First-principles data

MgCp2 adsorbed on bare cubic TaN(100), distorted, 0.65 intact molecules per nm²; vdW-DF2 (remark: partly dissociated, with a bond stretched by over 18%; the thin slab distorts; the surface is metastable, as it has a lower form); shortest Mg_ads–N_surf bond distance: 2.09 Å